pair of neutral V and Cd atoms in vacuum, lowest electronic state found, relative to the separated-atom limit by scalar-relativistic ωB97M-V (remark: not checked against measurements) => interaction energy (0.25 Å apart) 11251.9 eV, interaction energy (0.3 Å apart) 7286.9 eV, interaction energy (0.35 Å apart) 4902.0 eV, interaction energy (0.4 Å apart) 3426.9 eV, interaction energy (0.45 Å apart) 2470.4 eV, interaction energy (0.5 Å apart) 1831.7 eV
an isolated pair of neutral P and Hf atoms, lowest electronic state found, relative to the separate atoms by scalar-relativistic CCSD(T) (remark: not checked against measurements) => interaction energy (0.45 Å apart) 2113.0 eV, interaction energy (0.5 Å apart) 1522.2 eV, interaction energy (0.6 Å apart) 827.9 eV, interaction energy (0.7 Å apart) 486.7 eV, interaction energy (0.8 Å apart) 302.6 eV
an isolated pair of neutral He and Hf atoms, lowest electronic state found, relative to the separate atoms by scalar-relativistic MP2 (remark: not checked against measurements; lacks spin-orbit coupling, which matters here) => interaction energy (0.6 Å apart) 136.9 eV, interaction energy (0.7 Å apart) 81.60 eV, interaction energy (0.8 Å apart) 51.02 eV, interaction energy (0.9 Å apart) 32.80 eV, interaction energy (1 Å apart) 21.28 eV, interaction energy (1.1 Å apart) 13.78 eV
an isolated pair of neutral In and Hf atoms, lowest electronic state found, relative to the separate atoms by scalar-relativistic Hartree-Fock (remark: not checked against measurements) => interaction energy (0.4 Å apart) 7880.3 eV, interaction energy (0.45 Å apart) 5426.8 eV, interaction energy (0.5 Å apart) 3834.7 eV, interaction energy (0.6 Å apart) 2070.3 eV, interaction energy (0.7 Å apart) 1186.5 eV, interaction energy (0.8 Å apart) 697.0 eV
pair of neutral Li and Zn atoms in vacuum, lowest electronic state found, relative to the separated-atom limit by scalar-relativistic r2SCAN (remark: not checked against measurements) => interaction energy (1.3 Å apart) 6.848 eV, interaction energy (1.4 Å apart) 5.016 eV, interaction energy (1.5 Å apart) 3.679 eV, interaction energy (1.6 Å apart) 2.697 eV, interaction energy (1.8 Å apart) 1.459 eV, interaction energy (2 Å apart) 0.644 eV
pair of neutral B and Ti atoms in vacuum, lowest electronic state found, relative to the separated-atom limit by scalar-relativistic Hartree-Fock (remark: not checked against measurements) => interaction energy (0.8 Å apart) 59.86 eV, interaction energy (0.9 Å apart) 35.51 eV, interaction energy (1 Å apart) 22.08 eV, interaction energy (1.1 Å apart) 14.37 eV, interaction energy (1.2 Å apart) 9.568 eV, interaction energy (1.3 Å apart) 6.714 eV
pair of neutral Ni and Cs atoms in vacuum, lowest electronic state found, relative to the separated-atom limit by scalar-relativistic r2SCAN (remark: not checked against measurements) => interaction energy (0.3 Å apart) 9306.1 eV, interaction energy (0.35 Å apart) 6250.6 eV, interaction energy (0.4 Å apart) 4389.5 eV, interaction energy (0.45 Å apart) 3106.4 eV, interaction energy (0.5 Å apart) 2214.7 eV, interaction energy (0.6 Å apart) 1207.4 eV
an isolated pair of neutral Ca and Mo atoms, lowest electronic state found, relative to the separate atoms by scalar-relativistic CCSD(T) (remark: not checked against measurements) => interaction energy (0.35 Å apart) 4068.1 eV, interaction energy (0.4 Å apart) 2811.5 eV, interaction energy (0.45 Å apart) 2013.8 eV, interaction energy (0.5 Å apart) 1486.4 eV, interaction energy (0.6 Å apart) 858.7 eV, interaction energy (0.7 Å apart) 520.0 eV